Simulation summary

Calculations on As_Te (site 1 of 2) in S1 Se3 Te2 Zr3 (space group No. 156) (1 in 8) with r2SCAN+SOC (remark: doubtful: it includes the strain energy of another functional's geometry) yield a substitution energy E_sub of 1.06 eV.
With r2SCAN+SOC, we obtain for Al_Zn in Ag1 Y5 Zn2 (space group No. 69) (1 in 8) a substitution energy E_sub of -0.22 eV.
Calculations on Pb_In in In2 O5 Sn1 (space group No. 63) (1 in 8) with PET-MAD-S 1.6 (machine-learned potential) yield a substitution energy E_sub of 2.19 eV.
Calculations on W substituting for Fe in ε-FeSi (space group P213) (1 in 16) with GGA-PBEsol yield a substitution energy E_sub of 1.68 eV.
With HSE, we obtain for W substituting for Ca in SrCaGaSi (space group Amm2) (1 in 7) a substitution energy E_sub of 4.41 eV.
With r2SCAN+D4, we obtain for Si_As in beta-As2Te3 (1 in 14) (remark: doubtful: it includes the strain energy of another functional's geometry) a substitution energy E_sub of 0.33 eV.
With r²SCAN, we obtain for Nb substituting for Hf (site 1 of 2) in Hf4Zr2C5 (space group R-3m) (1 in 12) a substitution energy E_sub of 0.29 eV.
Calculations on Au_Mo in beta-MoGe2 (space group No. 139) (1 in 16) with SOGGA (remark: doubtful: it includes the strain energy of another functional's geometry) yield a substitution energy E_sub of 2.49 eV.
With r²SCAN, we obtain for Pd_Mn in Ga4 Mn1 (space group No. 166) (1 in 6) (remark: doubtful) a substitution energy E_sub of 0.98 eV.
Calculations on Ni_Co in Co4 Fe1 Ti1 (space group No. 216) (1 in 16) with r²SCAN (remark: doubtful) yield a substitution energy E_sub of 0.04 eV.
With revTPSS, we obtain for Ru_Co (12-fold site) in Al5 Co2 (space group No. 194) (1 in 8) (remark: doubtful: it includes the strain energy of another functional's geometry) a substitution energy E_sub of -0.26 eV.
Calculations on Co_Cu (12-fold site) in Al6 Cu7 (space group No. 166) (1 in 28) with SOGGA (remark: doubtful: it includes the strain energy of another functional's geometry) yield a substitution energy E_sub of -0.42 eV.
With PET-OMat-S (machine-learned potential), we obtain for P substituting for Te in Nb3Te2 (space group I4/mmm) (1 in 10) (remark: doubtful: it includes the strain energy of another functional's geometry) a substitution energy E_sub of -0.31 eV.
With r²SCAN, we obtain for Sb_C in cubic diamond (C) (1 in 32) a substitution energy E_sub of 14.91 eV.
With PET-OMat-S+D3(BJ) (machine-learned potential), we obtain for Ga substituting for Cd (site 5 of 7) in Cd7STe6 (space group R3m) (1 in 21) a substitution energy E_sub of 0.39 eV.
With SevenNet-0 (machine-learned potential), we obtain for Te_S (site 2 of 2) in a sheet of Br2 Hf1 S2 (1 in 12) a substitution energy E_sub of 0.41 eV.
With HSE06+D3(BJ), we obtain for Ga_Pt in Pt1 Te2 (space group No. 12) (1 in 12) (remark: doubtful: it includes the strain energy of another functional's geometry) a substitution energy E_sub of 0.16 eV.
Calculations on La_W in delta-WC (1 in 18) with rev-vdW-DF2 (remark: doubtful: it includes the strain energy of another functional's geometry) yield a substitution energy E_sub of 7.20 eV.
With r²SCAN, we obtain for Ge_Al in Al2 Mo1 Ru3 (space group No. 123) (1 in 8) a substitution energy E_sub of 0.87 eV.
Calculations on Pt_Pd (site 2 of 5) in Hf1 In3 Pd12 (space group No. 123) (1 in 24) with MS1 (remark: doubtful: it includes the strain energy of another functional's geometry) yield a substitution energy E_sub of 0.05 eV.
Calculations on Hg_Ga (site 2 of 3) in Fe6 Ga6 Sc1 (space group No. 12) (1 in 12) with GGA-PBEsol (remark: doubtful: it relaxed to a cell whose proportions differ from the given one's by over 8%) yield a substitution energy E_sub of 1.41 eV.
Calculations on Pb_Al in a sheet of Al1 Cl3 (1 in 8) with r2SCAN+rVV10 yield a substitution energy E_sub of 3.86 eV.
Calculations on Hf substituting for Pd in delafossite PdCoO2 (space group R-3m) (1 in 7) with r²SCAN (remark: doubtful) yield a substitution energy E_sub of -3.77 eV.
Calculations on Br_I (2-fold site) in Ca1 Cs2 I4 (space group No. 139) (1 in 20) with AM05 (remark: doubtful: it includes the strain energy of another functional's geometry) yield a substitution energy E_sub of -0.42 eV.